TaN (P6̄m2, hexagonal), WC-type structure, under a constant hydrostatic pressure of 8 GPa, in tension along [2-1-10], other stresses relaxed, stress and strain counted from the hydrostatic state by DFT (r2SCAN) => minimum acoustic wave modulus ρv_min² (20% strain in tension) 48.4 GPa
amorphous InGaZnO4 (cooled at 270 K/ps), O atom (bonded to 3 In and 1 Zn; 2.57 Å from the defect) at an O vacancy (charge +2; the missing O was bonded to 1 In, 1 Ga and 2 Zn; nearest metals Zn at 1.6 Å, In at 2.3 Å, Zn at 2.3 Å, Ga at 2.7 Å and In at 3.4 Å) by DFT (r2SCAN) (remark: not checked against measurements; a learned potential made the glass; without the cell's charged background, about 0.2 eV higher per unit of positive charge; with the core hole its sign may differ) => O 1s binding energy shift in the initial-state approximation, relative to the O mean in the pristine film 0.26 eV, initial-state contribution to the O 1s binding energy shift, referenced to the same atom with no defect present 0.04 eV